First-principles data

bare In₀.₅Ga₀.₅As(110) following chlorine adsorption, 11.0 × 10¹⁴ cm⁻² Cl added, reaction HCl(g) → Cl(surface) + 1/2 H2(g), 1.46 nm² cell; rev-vdW-DF2//r2SCAN+rVV10 (remark: r2SCAN+rVV10 missed its lab check on metals; a rebuilt layer, which a real surface needn't reach; the alloy is an ordered stand-in); mean energy of reaction for building up this coverage from zero -0.70 eV
bare TiN(100) following iodine adsorption, 11.2 × 10¹⁴ cm⁻² I added, reaction HI(g) → I(surface) + 1/2 H2(g), 0.71 nm² cell; rev-vdW-DF2//r2SCAN+rVV10 (remark: not checked against measurements; a rebuilt layer, which a real surface needn't reach); mean energy of reaction for building up this coverage from zero -0.83 eV
reconstructed SrO-terminated tetragonal SrTiO₃(001) after hydroxylation, with bridging OH on two Sr and lattice OH, carrying 1.7 adsorbed HCl per nm², reaction HCl(g) → HCl(surface, split or whole), 1.21 nm² cell; r2SCAN+rVV10 (remark: not checked against measurements; a rebuilt layer, which a real surface needn't reach); mean energy of reaction for building up this coverage from zero -2.11 eV; interval-averaged reaction energy (coverage from 0.8/nm² to the current coverage) -2.08 eV
initially bare Ag(100), after adsorbing 6.0 F per nm², reaction 1/2 F2(g) → F(surface), 1.33 nm² cell; rev-vdW-DF2//r2SCAN+rVV10 (remark: r2SCAN+rVV10 missed its lab check); mean energy of reaction for building up this coverage from zero -2.60 eV; interval-averaged reaction energy (coverage from 3.0/nm² to the current coverage) -2.54 eV
initially bare NbN(100) after substitution of 1.3 N/nm² by O, reaction N(surface) + 1/2 O2(g) → O(surface) + 1/2 N2(g), 0.78 nm² cell; RPBE//r2SCAN+rVV10 (remark: not checked against measurements; a rebuilt layer, which a real surface needn't reach); mean energy of reaction for building up this coverage from zero -2.12 eV
4H-SiC(11-20), clean before adsorbing 7.5 F nm⁻², reaction F(g) → F(surface), 1.07 nm² cell; HSE06//r2SCAN+rVV10 (remark: r2SCAN+rVV10 missed its lab check on metals); mean energy of reaction for building up this coverage from zero -5.27 eV
diamond(111), with one H on each top C atom, after adsorbing 9.1 O per nm², reaction H2O(g) → O(surface) + H2(g), 0.88 nm² cell; rev-vdW-DF2//r2SCAN+rVV10 (remark: r2SCAN+rVV10 missed its lab check on metals); mean energy of reaction for building up this coverage from zero 0.60 eV
S/Ge(100), coverage 6.3 S nm⁻², adsorbed on the clean p(2×2) buckled-dimer reconstruction, reaction H2S(g) → S(surface) + H2(g), 1.28 nm² cell; (RPA+rSE)@PBEsol//r2SCAN+rVV10 (remark: r2SCAN+rVV10 missed its lab check on metals; a rebuilt layer, which a real surface needn't reach); mean energy of reaction for building up this coverage from zero -1.14 eV
hydroxylated monoclinic ZrO₂ (001) slab, 7.5 bridging OH per nm², 0.9 OH per nm² replaced by Cl, reaction OH(surface) + 1/2 Cl2(g) → Cl(surface) + 1/2 O2(g) + 1/2 H2(g), 1.07 nm² cell; r2SCAN+rVV10 (remark: not checked against measurements); mean energy of reaction for building up this coverage from zero 1.51 eV
GaN(10-10):NH₂,H (one NH₂ per top Ga, one H per top N) with 2.0 NH₂ nm⁻² → F, reaction NH2(surface) + HF(g) → F(surface) + NH3(g), 0.99 nm² cell; rev-vdW-DF2//r2SCAN+rVV10 (remark: not checked against measurements); mean energy of reaction for building up this coverage from zero -0.91 eV; interval-averaged reaction energy (coverage from 1.0/nm² to the current coverage) -0.92 eV
reconstruction of the clean β-phase Si₃N₄ (0001) face, decorated with 5.3 hydrogen adatoms per nm², reaction H(g) → H(surface), 1.50 nm² cell; rev-vdW-DF2//r2SCAN+rVV10 (remark: not checked against measurements; a rebuilt layer, which a real surface needn't reach; its edge-sharing tetrahedra may be unusually reactive); mean energy of reaction for building up this coverage from zero -3.63 eV
initially bare α-MoO₃(010) slab carrying 7.0 adsorbed HBr per nm², reaction HBr(g) → HBr(surface, split or whole), 1.29 nm² cell; RPBE//r2SCAN+rVV10 (remark: not checked against measurements; a rebuilt layer, which a real surface needn't reach; the slab may be too thin); mean energy of reaction for building up this coverage from zero -0.10 eV; interval-averaged reaction energy (coverage from 5.4/nm² to the current coverage) 0.10 eV